First-principles data

- tetragonal Ta8Ir(110) slab in No. 139, 13.7 Å film: DFT (PBEsol) E_vac − EF 4.85 eV
- tetragonal Mn3Pd12Sb in No. 123, neutral Mn-site vacancy (V(Mn)) (site 1 of 2), 32-atom cell, from the pure elements: MACE-MPA-0 (machine-learned potential) ΔEf 2.06 eV
- hexagonal tungsten monocarbide, W-site Ti (Ti(W)), 1 in 18: r2SCAN meta-GGA N(E) within ~0.4 eV of EF 0.239 states/eV per atom
- monoclinic Hf8C3N4 in No. 12, C-site Ge (Ge(C)) (site 1 of 2), 1 in 6: DFT (PBEsol) N(E) within ~0.4 eV of EF 0.259 states/eV per atom
- orthorhombic MnAu2Sn6 in No. 71: r2SCAN meta-GGA V/N 24.5 Å³/atom
- rhombohedral HgGaSbTe(11-20) slab in No. 160, 8.9 Å film: r2SCAN meta-GGA mean NN distance 2.664 Å, film thickness t from the outermost nuclear positions 7.386 Å, shortest interatomic contact 2.598 Å
- monoclinic CrRu3Pt2 in No. 6: DFT (PBEsol) V/N 13.5 Å³/atom
- W6Ag in C2/m: PET-OMat-S (machine-learned potential) lowest zone-center optical phonon frequency (negative if imaginary) 117.4 cm^-1
- tetragonal Cu9Zn2Ge in No. 123, neutral Ge-site vacancy (V(Ge)), 48-atom cell: DFT (PBEsol) N(E) within ~0.4 eV of EF 0.304 states/eV per atom
- rhombohedral chromium aluminium carbide (Cr2AlC) in No. 166, (11-20)-oriented surface, 7.0 Å film: r2SCAN meta-GGA mean NN distance 2.116 Å, film thickness t from the outermost nuclear positions 5.763 Å, shortest interatomic contact 1.925 Å
- tetragonal Sr2La6LiMg3 in No. 107: r2SCAN meta-GGA ΔEf 0.01 eV atom⁻¹
- tetragonal CaMgAu2(110) slab in No. 123, 7.2 Å film: HSE06 hybrid DFT calculated Eg 0.00 eV